Relaxed structures from a DFT study of interstitial H near the interface of SiO2 on GaN(1-100)

They can include metastable forms and reference structures, such as a clean host or a free molecule. Learned potentials proposed many of the starting structures, and made any amorphous part.

A periodic cell (Ga80H5N80O70Si35, charge -1), relaxed in r2SCAN:
270
Lattice="12.7344 0 0 0 10.3688 0 -0.7418 0.9081 25.2844" pbc="T T T"
N 10.9 4.714 0.407
Ga 10.914 2.744 0.587
Ga 10.943 7.947 0.636
Ga 1.402 8.058 0.611
N 10.861 9.902 0.642
N 1.474 10.047 0.601
Ga 1.414 2.81 0.676
N 7.721 4.626 0.699
N 1.407 4.764 0.665
N 4.587 4.863 0.654
Ga 7.747 8.03 0.689
Ga 4.604 2.905 0.804
Ga 4.56 8.08 0.813
N 4.632 10.033 0.831
Ga 7.742 2.716 0.947
N 7.708 9.998 0.905
Ga 12.53 0.254 1.49
Ga 9.347 5.378 1.536
Ga 12.489 5.439 1.46
N 12.521 2.205 1.569
Ga 2.976 5.499 1.6
N 9.353 7.327 1.619
N 12.553 7.391 1.585
Ga 9.358 0.227 1.718
Ga 2.994 0.302 1.69
N 9.417 2.171 1.725
N 2.99 2.253 1.682
Ga 6.184 5.445 1.659
N 2.928 7.44 1.68
N 6.173 7.389 1.689
Ga 6.158 0.286 1.837
N 6.122 2.224 1.836
N 12.512 4.805 3.342
Ga 12.518 2.843 3.409
N 2.976 4.83 3.439
N 9.356 4.794 3.413
Ga 12.536 8.026 3.418
N 12.535 9.991 3.369
Ga 9.382 2.842 3.518
Ga 2.973 2.875 3.501
N 6.162 4.822 3.5
Ga 2.947 8.047 3.505
Ga 6.168 8.021 3.524
Ga 9.36 7.989 3.457
N 9.36 9.947 3.521
N 2.972 10.004 3.499
Ga 6.158 2.873 3.609
N 6.157 9.97 3.611
Ga 10.953 5.439 4.341
Ga 1.355 5.45 4.338
Ga 10.971 0.244 4.376
Ga 1.357 0.271 4.369
N 1.362 2.227 4.377
N 7.785 2.208 4.446
N 10.971 2.201 4.408
Ga 7.78 5.443 4.39
Ga 4.554 5.465 4.402
N 1.359 7.401 4.41
N 4.547 7.41 4.421
N 7.774 7.387 4.416
N 10.964 7.389 4.383
Ga 7.78 0.249 4.45
Ga 4.546 0.271 4.456
N 4.543 2.225 4.456
Ga 1.366 2.859 6.217
Ga 10.948 2.853 6.235
N 1.366 4.815 6.189
N 4.563 4.82 6.237
N 7.771 4.808 6.229
N 10.943 4.808 6.194
Ga 1.372 8.042 6.247
Ga 10.962 8.031 6.228
N 1.371 9.997 6.208
N 10.957 9.985 6.216
Ga 4.557 2.867 6.273
Ga 7.775 2.855 6.27
Ga 4.551 8.042 6.263
Ga 7.768 8.033 6.253
N 4.549 9.992 6.27
N 7.767 9.985 6.271
N 2.953 2.221 7.143
Ga 2.953 5.458 7.137
Ga 6.172 5.452 7.148
Ga 12.521 5.45 7.148
Ga -0.203 0.26 7.157
Ga 2.95 0.266 7.16
Ga 6.156 0.264 7.156
Ga 9.371 0.26 7.155
N -0.21 2.215 7.154
N 6.168 2.221 7.158
N 9.365 2.216 7.179
Ga 9.364 5.444 7.154
N -0.197 7.402 7.198
N 2.955 7.41 7.19
N 6.156 7.402 7.153
N 9.374 7.396 7.15
Ga -0.221 2.861 8.985
Ga 2.961 2.864 8.969
Ga 6.17 2.867 8.991
Ga 9.349 2.859 9.023
N -0.221 4.817 8.988
N 2.954 4.821 8.966
N 6.176 4.818 8.983
N 9.359 4.808 8.993
Ga 6.149 8.042 8.993
Ga 9.379 8.04 8.985
Ga 2.954 8.051 9.049
N -0.205 9.99 8.985
N 2.954 9.997 8.984
N 6.149 9.992 8.973
N 9.36 9.995 8.982
Ga -0.178 8.041 9.056
N 7.77 7.383 9.842
N 1.371 2.205 9.859
N 4.568 2.215 9.858
N 7.745 2.236 9.945
N 10.937 2.224 9.942
Ga 7.773 5.431 9.936
Ga 1.37 5.482 9.912
Ga 4.562 5.467 9.871
N 4.556 7.417 9.946
N 10.956 7.391 9.95
Ga 1.378 10.609 9.938
Ga 4.552 10.625 9.899
Ga 7.742 10.65 9.866
Ga 10.949 10.632 9.914
Ga 10.932 5.437 9.959
N 1.399 7.426 10.064
Ga 1.38 2.897 11.645
Ga 7.774 8.057 11.631
Ga 4.551 2.874 11.666
N 4.563 4.83 11.669
N 1.36 4.859 11.717
N 4.534 9.992 11.709
N 7.726 10.003 11.656
N 10.947 9.974 11.724
Ga 7.714 2.86 11.814
Ga 10.947 2.874 11.786
N 7.788 4.8 11.79
N 10.906 4.821 11.807
Ga 10.961 8.023 11.783
Ga 4.573 8.055 11.811
N 1.377 9.962 11.752
Ga 1.419 8.041 12.015
N 2.953 2.246 12.515
N -0.162 2.169 12.614
N 9.339 2.17 12.641
N 6.249 7.359 12.574
N 9.313 7.437 12.638
Ga 9.323 10.605 12.59
N 6.095 2.162 12.714
Ga 6.142 5.406 12.651
Ga 2.986 5.469 12.655
Ga -0.204 10.568 12.703
Ga 2.96 10.638 12.714
Ga 6.135 10.57 12.651
Ga -0.209 5.399 12.763
Ga 9.338 5.455 12.826
N -0.244 7.348 12.914
N 3.102 7.433 13.016
H 9.364 2.445 13.626
O 2.919 4.474 14.127
Si 2.904 2.894 14.165
O 6.024 4.424 14.176
Si 6.348 7.978 14.233
Si 9.191 8.198 14.246
O 6.112 9.556 14.161
O 9.137 9.794 14.182
H 2.876 10.29 14.186
Si 0.037 2.781 14.253
Si 5.769 2.855 14.33
O -0.208 4.359 14.253
O -0.247 9.634 14.273
Si 12.132 8.093 14.539
O 9.428 5.002 14.595
O 1.514 2.328 14.773
O 4.283 2.372 14.81
O 5.17 7.078 14.87
Si 3.602 7.57 14.852
O 7.805 7.602 14.87
O 10.574 7.765 14.922
O 11.656 1.928 15.052
O 6.682 2.161 15.432
O 3.784 8.999 15.636
O 2.664 6.612 15.659
O 0.092 7.397 15.791
Si 9.354 4.688 16.178
Si 11.372 2.267 16.607
O 10.389 3.521 16.606
O 7.902 4.111 16.57
H 2.284 4.739 16.775
Si 7.249 2.678 16.853
O 8.215 1.441 17.163
O 9.623 5.872 17.241
O 0.04 2.661 17.278
Si 2.666 6.075 17.339
Si 3.876 9.001 17.284
O 10.752 0.996 17.386
Si 0.1 7.579 17.419
O 0.38 9.172 17.602
O 2.83 10.192 17.687
O 3.548 7.521 17.773
O 1.197 6.568 17.974
O 5.269 9.449 18.047
O 6.257 2.903 18.091
Si 9.351 1.048 18.199
O 11.447 7.337 18.221
Si 1.462 9.944 18.502
O 3.561 5.251 18.571
Si 10.115 6.54 18.625
Si 0.481 2.485 18.823
O 9.024 10.007 18.838
O 0.883 0.951 19.093
O 1.662 3.479 19.13
O 8.915 7.484 19.156
O 9.428 2.225 19.314
Si 5.701 2.49 19.547
O 4.122 2.74 19.47
Si 3.121 4.016 19.474
Si 5.605 9.751 19.617
O 1.813 8.948 19.707
O 6.006 0.938 19.831
O 11.976 2.9 19.765
O 10.416 5.576 19.925
Si 8.546 8.872 19.867
O 6.942 8.939 20.105
Si 10.612 2.372 20.414
O 4.311 9.441 20.567
O 6.389 3.346 20.765
Si 2.896 8.677 20.845
O 10.888 0.884 20.955
O 3.09 4.484 21.035
O 3.224 7.121 20.954
O 8.14 5.285 21.157
O 9.429 9.062 21.238
Si 9.745 5.05 21.309
O 5.429 5.751 21.255
O 10.095 3.472 21.478
Si 6.662 4.737 21.543
Si 3.825 5.79 21.575
O 12.062 8.965 21.795
Si 10.717 9.888 21.796
O 2.071 9.107 22.169
O 10.329 5.748 22.697
Si 0.594 9.27 22.796
O 0.329 10.863 23.119
O 6.701 4.67 23.179
O 3.468 5.782 23.176
O 10.539 10.422 23.313
O 2.643 0.906 23.846
O 8.223 11.055 23.823
O 8.268 6.619 23.945
O 5.44 11.091 23.892
Si 9.875 6.468 24.083
O 5.637 6.836 24.139
Si 6.899 5.858 24.243
O 0.545 8.422 24.173
Si 9.759 1.044 24.277
Si 1.105 1.294 24.253
O 10.106 2.61 24.361
O 0.789 2.857 24.363
Si 4.046 6.645 24.384
O 10.444 7.927 24.358
Si 6.874 1.184 24.546
Si 4.042 1.322 24.501
O 3.489 8.129 24.534
H 7.051 8.748 24.466
O 4.091 2.917 24.551
O 6.974 2.754 24.673
H 0.703 6.017 24.986

A periodic cell (Ga80H5N80O70Si35, charge -1), relaxed in r2SCAN:
270
Lattice="12.7344 0 0 0 10.3688 0 -0.7418 0.9081 25.2844" pbc="T T T"
N 10.895 4.709 0.407
Ga 10.904 2.738 0.587
N 4.574 4.843 0.631
Ga 10.932 7.943 0.644
Ga 1.39 8.049 0.589
N 10.85 9.896 0.641
N 1.459 10.04 0.597
Ga 1.403 2.8 0.685
N 7.715 4.613 0.693
N 1.396 4.753 0.665
Ga 7.736 8.022 0.688
Ga 4.591 2.887 0.801
Ga 4.548 8.06 0.796
N 4.619 10.016 0.827
Ga 7.73 2.705 0.943
N 7.695 9.991 0.903
Ga 12.517 0.242 1.491
Ga 9.339 5.368 1.534
Ga 12.479 5.43 1.462
N 12.509 2.193 1.571
Ga 6.172 5.429 1.646
Ga 2.968 5.486 1.59
N 9.341 7.317 1.621
N 12.549 7.382 1.583
Ga 9.346 0.216 1.718
Ga 2.981 0.284 1.688
N 2.98 2.236 1.684
N 9.404 2.16 1.722
N 2.915 7.427 1.667
N 6.159 7.373 1.682
Ga 6.144 0.27 1.835
N 6.109 2.209 1.834
N 12.502 4.79 3.343
Ga 12.507 2.827 3.411
N 2.967 4.814 3.431
N 9.345 4.778 3.412
Ga 12.529 8.01 3.418
N 12.524 9.975 3.37
Ga 9.369 2.826 3.517
Ga 2.963 2.858 3.502
N 6.15 4.805 3.49
Ga 2.936 8.028 3.497
Ga 6.155 8.002 3.519
Ga 9.348 7.973 3.46
N 9.348 9.932 3.521
N 2.961 9.985 3.497
Ga 6.146 2.856 3.607
N 6.144 9.951 3.609
Ga 1.347 5.431 4.336
Ga 10.942 5.422 4.342
Ga 10.96 0.225 4.378
Ga 1.347 0.252 4.369
N 1.352 2.208 4.377
N 7.773 2.189 4.444
N 10.959 2.183 4.408
Ga 4.544 5.445 4.398
Ga 7.767 5.425 4.387
N 1.351 7.383 4.409
N 4.535 7.39 4.42
N 7.76 7.369 4.417
N 10.954 7.372 4.383
Ga 4.535 0.25 4.457
Ga 7.767 0.23 4.451
N 4.533 2.204 4.457
Ga 1.356 2.836 6.218
Ga 10.936 2.83 6.236
N 1.357 4.792 6.187
N 4.553 4.796 6.235
N 7.757 4.786 6.227
N 10.932 4.786 6.193
Ga 1.364 8.018 6.249
Ga 10.951 8.009 6.231
N 1.361 9.974 6.209
N 10.946 9.963 6.219
Ga 4.546 2.843 6.274
Ga 7.762 2.832 6.27
Ga 4.539 8.018 6.265
Ga 7.753 8.01 6.257
N 4.538 9.968 6.271
N 7.754 9.962 6.272
N 2.943 2.194 7.144
Ga 2.944 5.432 7.137
Ga 12.511 5.426 7.146
N 6.157 2.195 7.16
N 9.352 2.192 7.179
N 12.514 2.19 7.153
Ga 6.16 5.427 7.151
Ga 9.352 5.421 7.153
N -0.205 7.378 7.2
N 2.946 7.384 7.197
N 6.142 7.378 7.162
N 9.361 7.372 7.151
Ga 2.94 10.608 7.164
Ga 6.144 10.606 7.161
Ga 9.359 10.604 7.157
Ga 12.522 10.604 7.16
Ga -0.231 2.832 8.984
Ga 2.951 2.832 8.971
Ga 6.159 2.838 8.994
Ga 9.338 2.832 9.023
N -0.229 4.788 8.984
N 2.946 4.79 8.965
N 6.164 4.79 8.987
N 9.347 4.782 8.992
Ga 6.133 8.012 9.008
Ga 9.366 8.013 8.987
N -0.212 9.961 8.989
N 2.945 9.965 8.988
N 6.136 9.962 8.979
N 9.347 9.969 8.984
Ga -0.186 8.011 9.062
Ga 2.945 8.019 9.061
N 7.758 7.355 9.85
N 1.36 2.17 9.859
N 4.558 2.179 9.86
N 7.735 2.208 9.948
N 10.926 2.195 9.94
Ga 4.55 5.436 9.876
Ga 7.763 5.403 9.939
Ga 1.361 5.45 9.91
N 10.944 7.363 9.948
Ga 1.37 10.572 9.946
Ga 4.541 10.586 9.91
Ga 7.73 10.621 9.872
Ga 10.939 10.604 9.914
Ga 10.924 5.409 9.955
N 4.54 7.385 9.976
N 1.392 7.394 10.078
Ga 1.366 2.859 11.643
Ga 7.765 8.029 11.64
Ga 4.543 2.836 11.666
N 1.35 4.821 11.711
N 4.553 4.793 11.672
N 4.521 9.948 11.723
N 10.937 9.946 11.723
N 7.713 9.975 11.663
Ga 7.705 2.831 11.818
Ga 10.935 2.844 11.785
N 7.781 4.772 11.795
N 10.9 4.79 11.799
Ga 10.953 7.996 11.783
N 1.376 9.921 11.764
Ga 4.555 8.012 11.857
Ga 1.403 8 12.041
N 2.942 2.207 12.512
N -0.175 2.132 12.613
N 9.329 2.143 12.642
N 6.242 7.329 12.594
N 9.307 7.417 12.641
Ga 9.315 10.578 12.591
N 6.083 2.13 12.716
Ga 2.972 5.408 12.653
Ga 6.136 5.376 12.653
Ga -0.214 10.531 12.706
Ga 6.125 10.536 12.663
Ga 2.952 10.597 12.729
Ga -0.221 5.369 12.76
Ga 9.339 5.437 12.821
N -0.26 7.317 12.905
N 3.086 7.35 13.111
H 9.358 2.417 13.628
O 2.875 4.427 14.138
Si 0.03 2.747 14.25
Si 2.887 2.844 14.158
O -0.185 4.328 14.245
O 5.987 4.397 14.173
O 6.083 9.526 14.179
O 9.126 9.774 14.183
H 2.896 10.251 14.204
Si 5.751 2.827 14.328
Si 6.356 7.953 14.251
Si 9.201 8.179 14.255
O -0.245 9.603 14.272
Si 12.142 8.058 14.549
O 9.498 5.014 14.583
O 1.503 2.274 14.771
O 4.268 2.335 14.809
O 5.21 7.035 14.913
Si 3.627 7.433 14.939
O 7.815 7.585 14.879
O 10.581 7.755 14.931
O 11.647 1.924 15.07
O 6.668 2.149 15.431
O 0.147 7.33 15.741
O 3.716 8.876 15.7
O 2.9 6.36 15.878
Si 9.403 4.725 16.173
O 7.939 4.125 16.486
Si 11.405 2.301 16.627
O 10.449 3.575 16.627
Si 7.293 2.703 16.813
H 1.776 8.165 16.996
O 8.282 1.484 17.1
O 9.609 5.906 17.24
O 0.095 2.661 17.279
Si 3.792 9.106 17.33
O 10.79 1.056 17.439
Si 0.356 7.638 17.384
Si 2.753 6.403 17.529
O 2.692 10.263 17.652
O 0.08 9.274 17.779
O 1.214 6.325 18.031
O 3.729 7.628 18.032
O 5.195 9.665 18.002
O 6.338 2.942 18.076
O 11.63 7.196 18.119
Si 9.365 1.103 18.195
O 3.486 5.074 18.167
Si 1.327 9.976 18.503
Si 10.25 6.575 18.576
Si 0.465 2.501 18.849
O 9.003 10.071 18.818
O 9.059 7.555 19.112
O 0.859 0.986 19.194
O 1.662 3.475 19.165
O 9.393 2.276 19.317
Si 3.138 4.016 19.334
O 4.168 2.774 19.375
Si 5.752 2.54 19.519
Si 5.614 9.834 19.577
O 11.94 2.957 19.74
O 1.819 8.953 19.654
Si 8.562 8.9 19.814
O 6.065 0.999 19.855
O 10.468 5.616 19.915
O 6.935 8.944 19.983
Si 10.587 2.422 20.408
O 4.312 9.542 20.531
O 6.391 3.43 20.733
O 3.194 4.637 20.825
Si 2.901 8.765 20.81
O 3.283 7.22 20.947
O 10.868 0.938 20.957
O 8.174 5.358 21.137
O 5.5 5.857 21.238
O 9.391 9.121 21.218
Si 9.78 5.108 21.285
O 10.087 3.522 21.478
Si 6.705 4.804 21.52
Si 3.895 5.88 21.524
O 12.041 9.004 21.766
Si 10.692 9.926 21.773
O 2.052 9.177 22.124
O 10.348 5.785 22.692
Si 0.574 9.306 22.765
O 3.5 5.775 23.113
O 0.304 10.892 23.111
O 6.725 4.684 23.153
O 10.523 10.427 23.303
O 2.625 0.896 23.848
O 8.209 11.055 23.825
O 5.425 11.077 23.889
O 8.272 6.628 23.954
Si 9.88 6.477 24.083
O 5.635 6.825 24.138
O 0.547 8.446 24.138
Si 6.905 5.857 24.239
Si 9.746 1.041 24.275
Si 1.091 1.298 24.254
O 10.092 2.606 24.362
O 0.789 2.863 24.367
Si 4.041 6.623 24.359
O 10.449 7.933 24.368
Si 6.857 1.179 24.543
Si 4.027 1.308 24.498
O 4.074 2.903 24.546
O 3.474 8.102 24.515
H 7.04 8.742 24.464
O 6.943 2.751 24.664
H 0.687 5.997 24.982

A periodic cell (Ga80H5N80O70Si35, charge -1), relaxed in r2SCAN:
270
Lattice="12.7344 0 0 0 10.3688 0 -0.7418 0.9081 25.2844" pbc="T T T"
N 10.896 4.711 0.398
Ga 10.91 2.737 0.581
N 4.575 4.854 0.622
Ga 10.935 7.942 0.643
Ga 1.396 8.05 0.603
N 10.857 9.897 0.631
N 1.47 10.04 0.591
Ga 1.409 2.802 0.679
N 7.713 4.618 0.684
N 1.4 4.755 0.66
Ga 7.741 8.026 0.687
Ga 4.596 2.894 0.797
Ga 4.554 8.074 0.812
N 4.627 10.027 0.822
Ga 7.736 2.707 0.936
N 7.702 9.996 0.892
Ga 12.525 0.243 1.491
Ga 9.34 5.369 1.535
Ga 12.485 5.429 1.464
N 12.515 2.194 1.56
Ga 2.969 5.487 1.596
N 9.345 7.318 1.615
N 12.55 7.381 1.577
Ga 9.353 0.217 1.716
Ga 2.989 0.29 1.691
N 2.986 2.241 1.674
N 9.411 2.162 1.707
Ga 6.173 5.434 1.651
N 2.922 7.429 1.67
N 6.166 7.378 1.68
Ga 6.153 0.276 1.835
N 6.116 2.215 1.822
N 12.508 4.788 3.336
Ga 12.515 2.825 3.407
N 2.974 4.812 3.427
N 9.351 4.777 3.402
Ga 12.535 8.008 3.42
N 12.532 9.973 3.362
Ga 9.377 2.825 3.507
Ga 2.97 2.856 3.501
N 6.155 4.804 3.485
Ga 2.943 8.028 3.504
Ga 6.162 8.003 3.524
Ga 9.354 7.973 3.461
N 9.355 9.93 3.512
N 2.969 9.984 3.492
Ga 6.152 2.855 3.602
N 6.152 9.952 3.602
Ga 1.354 5.428 4.34
Ga 10.949 5.42 4.34
Ga 1.356 0.249 4.372
Ga 7.775 0.228 4.45
Ga 10.967 0.222 4.376
N 1.359 2.205 4.366
N 4.54 2.203 4.445
N 7.783 2.187 4.425
N 10.963 2.179 4.39
Ga 4.549 5.443 4.402
Ga 7.773 5.423 4.386
N 1.357 7.379 4.406
N 4.543 7.388 4.417
N 7.768 7.367 4.412
N 10.96 7.369 4.378
Ga 4.542 0.248 4.46
Ga 1.365 2.828 6.217
Ga 10.941 2.825 6.222
N 1.366 4.785 6.182
N 4.561 4.789 6.23
N 7.766 4.781 6.218
N 10.94 4.782 6.184
Ga 10.96 8.004 6.232
N 1.371 9.967 6.204
N 10.954 9.957 6.209
Ga 4.554 2.834 6.273
Ga 7.774 2.827 6.255
Ga 1.374 8.012 6.253
Ga 4.546 8.013 6.27
Ga 7.761 8.006 6.259
N 4.547 9.962 6.267
N 7.763 9.956 6.264
N 2.951 2.186 7.131
N 6.177 2.187 7.13
N 12.512 2.183 7.127
Ga 2.952 5.42 7.145
Ga 6.167 5.421 7.149
Ga 9.361 5.414 7.148
Ga 12.521 5.42 7.146
N 9.369 7.365 7.147
N 9.361 2.185 7.163
N -0.197 7.371 7.195
N 2.954 7.374 7.196
N 6.152 7.37 7.159
Ga -0.203 10.598 7.159
Ga 2.949 10.602 7.172
Ga 6.153 10.6 7.164
Ga 9.367 10.597 7.153
Ga -0.231 2.824 8.963
Ga 2.96 2.803 8.982
Ga 6.18 2.828 8.969
Ga 9.346 2.82 9.013
N -0.222 4.783 8.979
N 2.955 4.77 8.964
N 6.176 4.783 8.979
N 9.356 4.772 8.982
Ga 6.138 8.003 9.01
Ga 9.375 8.005 8.986
N -0.202 9.948 8.979
N 6.146 9.949 8.975
N 2.956 9.955 8.99
N 9.356 9.958 8.976
Ga -0.169 8.004 9.062
Ga 2.957 8.011 9.067
N 1.335 2.166 9.811
N 4.604 2.171 9.802
N 7.75 2.194 9.933
N 10.929 2.183 9.923
Ga 1.377 5.424 9.919
Ga 4.554 5.412 9.881
Ga 7.77 5.391 9.927
Ga 10.933 5.398 9.944
N 7.768 7.344 9.852
N 10.956 7.352 9.943
Ga 4.548 10.59 9.926
Ga 7.737 10.607 9.869
Ga 10.952 10.593 9.904
N 4.551 7.362 9.975
Ga 1.383 10.582 9.953
N 1.404 7.369 10.074
Ga 1.424 2.82 11.648
Ga 7.771 8.017 11.641
Ga 4.518 2.797 11.651
N 1.365 4.801 11.725
N 4.562 4.772 11.679
N 4.545 9.911 11.723
N 10.944 9.934 11.715
N 7.728 9.959 11.666
Ga 7.708 2.809 11.803
Ga 10.951 2.825 11.766
N 7.789 4.754 11.78
N 10.908 4.776 11.79
Ga 10.966 7.989 11.77
N 1.367 9.887 11.75
Ga 4.567 7.997 11.853
Ga 1.429 7.99 12.029
N 2.965 2.102 12.28
N -0.167 2.12 12.592
N 9.34 2.13 12.628
Ga 6.144 5.351 12.638
N 6.256 7.305 12.61
N 9.325 7.4 12.642
Ga 9.327 10.564 12.588
N 6.097 2.114 12.697
Ga -0.205 5.345 12.74
Ga 2.987 5.322 12.684
Ga -0.194 10.522 12.68
Ga 6.124 10.521 12.654
Ga 2.955 10.672 12.727
Ga 9.342 5.419 12.789
N -0.243 7.298 12.913
N 3.104 7.328 13.121
H 9.369 2.408 13.611
H 2.839 10.164 14.148
Si 0.053 2.741 14.21
O -0.21 4.322 14.246
O 5.995 4.39 14.172
O 6.12 9.515 14.187
O 9.176 9.749 14.186
Si 5.721 2.817 14.282
O 2.859 4.548 14.272
Si 6.378 7.94 14.252
Si 9.222 8.153 14.25
O -0.26 9.601 14.268
Si 12.145 8.056 14.509
O 9.437 5.021 14.574
O 1.507 2.304 14.757
O 4.24 2.366 14.754
Si 3.637 7.477 14.893
O 7.836 7.573 14.893
O 10.603 7.715 14.946
O 11.649 1.922 15.034
O 5.214 7.064 14.958
Si 2.86 3.176 15.074
O 6.65 2.138 15.398
O 3.719 8.925 15.689
O 0.17 7.395 15.772
O 2.859 6.501 15.922
Si 9.335 4.71 16.144
H 2.844 3.411 16.52
O 7.877 4.133 16.514
Si 11.368 2.314 16.565
O 10.361 3.543 16.589
Si 7.244 2.69 16.782
O 8.241 1.482 17.116
O 0.026 2.77 17.242
O 9.596 5.881 17.233
Si 3.904 9.218 17.279
O 10.787 1.06 17.406
Si 0.09 7.629 17.382
Si 2.789 6.494 17.546
O 0.385 9.212 17.578
O 2.791 10.348 17.633
O 6.26 2.919 18.032
O 1.239 6.655 17.988
O 3.627 7.796 18.022
O 5.29 9.699 18.002
Si 9.36 1.095 18.169
O 11.461 7.325 18.179
O 3.438 5.205 18.271
Si 1.434 10.045 18.466
Si 10.103 6.557 18.602
Si 0.419 2.565 18.791
O 9.045 10.037 18.78
O 0.82 1.031 19.051
O 1.611 3.551 19.123
O 8.92 7.525 19.127
O 9.387 2.245 19.314
O 4.116 2.824 19.355
Si 3.088 4.061 19.37
Si 5.704 2.58 19.497
Si 5.624 9.878 19.604
O 11.922 2.976 19.734
O 1.819 9.078 19.679
Si 8.556 8.924 19.822
O 6.011 1.052 19.884
O 10.421 5.62 19.914
O 6.944 9.02 20.038
Si 10.577 2.413 20.404
O 4.316 9.542 20.525
O 6.352 3.481 20.688
Si 2.902 8.778 20.815
O 10.899 0.933 20.941
O 3.144 4.639 20.872
O 3.243 7.215 20.86
O 8.148 5.363 21.145
O 5.461 5.884 21.221
O 9.429 9.116 21.194
Si 9.749 5.1 21.303
O 10.063 3.514 21.465
Si 6.666 4.83 21.517
Si 3.858 5.909 21.525
O 12.063 8.999 21.762
Si 10.719 9.928 21.774
O 2.068 9.136 22.146
O 10.346 5.78 22.686
Si 0.586 9.293 22.783
O 6.673 4.691 23.141
O 3.464 5.845 23.105
O 0.325 10.882 23.105
O 10.534 10.437 23.291
O 2.638 0.901 23.836
O 8.217 11.056 23.813
O 8.266 6.601 23.924
O 5.434 11.09 23.879
Si 9.873 6.474 24.086
O 5.63 6.837 24.122
O 0.543 8.435 24.149
Si 6.891 5.857 24.237
Si 9.752 1.045 24.274
Si 1.103 1.296 24.255
O 10.101 2.609 24.348
O 0.794 2.861 24.356
Si 4.039 6.653 24.368
O 10.428 7.939 24.352
Si 6.867 1.186 24.537
Si 4.036 1.316 24.497
O 4.079 2.912 24.535
O 3.485 8.137 24.519
H 7.052 8.738 24.463
O 6.963 2.76 24.649
H 0.692 6.004 24.979
